First-principles data

La5NiPb3 in P63/mcm, (10-10) surface, ending in Pb over La by r2SCAN => mean tensile surface stress (τ$_{11}$ + τ$_{22}$)/2 0.8 N/m
minium (Pb$_{3}$O$_{4}$), (110)-oriented surface, terminated by Pb over O by r2SCAN => mean tensile surface stress (τ$_{11}$ + τ$_{22}$)/2 0.1 N/m
TlMo6S8 in R-3, (01-12) surface, ending in half a plane of S over Mo by r2SCAN => mean tensile surface stress (τ$_{11}$ + τ$_{22}$)/2 0.3 N/m
Cs$_{3}$Y$_{2}$Br$_{9}$ (11$\bar{2}$0) in R$\bar{3}$c, #167, terminated by 2 Br over 2 Cs by r2SCAN+rVV10 => mean tensile surface stress (τ$_{11}$ + τ$_{22}$)/2 -0.1 N/m
MgNi$_{2}$O$_{4}$ (110) in I4$_{1}$/a, #88, terminated by a half-occupied layer of Mg over O by r2SCAN => mean tensile surface stress (τ$_{11}$ + τ$_{22}$)/2 1.5 N/m
vacancy-ordered double perovskite Rb$_{2}$PtI$_{6}$ (111), terminated by RbI$_{3}$ over Pt by r2SCAN+rVV10 => mean tensile surface stress (τ$_{11}$ + τ$_{22}$)/2 0.1 N/m
AuCu3-type YSn3 in Pm-3m, (100) surface, ending in half a plane of Sn over YSn by r2SCAN => mean tensile surface stress (τ$_{11}$ + τ$_{22}$)/2 2.0 N/m
Y$_{4}$CS$_{2}$ (110) in Cmmm, #65, terminated by a half-occupied layer of S over 2 Y by r2SCAN => mean tensile surface stress (τ$_{11}$ + τ$_{22}$)/2 0.3 N/m
Rb$_{2}$CrF$_{5}$ (001) in Pnma, #62, terminated by Rb over F by r2SCAN+U => mean tensile surface stress (τ$_{11}$ + τ$_{22}$)/2 0.1 N/m
Ga$_{4}$GeSb$_{2}$Te (110) in I$\bar{4}$2m, #121, terminated by a half-occupied layer of Sb over Ga by r2SCAN+rVV10 => mean tensile surface stress (τ$_{11}$ + τ$_{22}$)/2 0.4 N/m
ZrNi$_{2}$Si$_{2}$ (101) in I4/mmm, #139, terminated by a half-occupied layer of Zr over Ni by r2SCAN => mean tensile surface stress (τ$_{11}$ + τ$_{22}$)/2 0.8 N/m
SrCuSn2 in Cmcm, (100) surface, ending in SrCuSn2 over SrCuSn2 by r2SCAN => mean tensile surface stress (τ$_{11}$ + τ$_{22}$)/2 0.7 N/m